Q: What does DFT (r2SCAN) give for CrPd5 (P-62m)?
A: The nearest neighbours (Pd–Pd) is 2.74 Å and the nearest neighbours (Cr–Pd) is 2.75 Å.

Task: estimate the DFT (r2SCAN) result for Nb2Ru5Ge (Pbam).
Answer: nearest neighbours (Ru–Ge) 2.54 Å and nearest neighbours (Nb–Ru) 2.65 Å

Q: What does r2SCAN+rVV10 give for C40H24N6O8Zn2 (P-1)?
A: The nearest neighbours (H–C) is 1.08 Å, the nearest neighbours (C–O) is 1.24 Å, the nearest neighbours (N–C) is 1.33 Å, the nearest neighbours (C–C) is 1.38 Å and the nearest neighbours (Zn–O) is 1.96 Å.

Q: What does DFT (r2SCAN) give for CaSiO3 (P21/c)?
A: The nearest neighbours (Si–O) is 1.59 Å and the nearest neighbours (Ca–O) is 2.26 Å.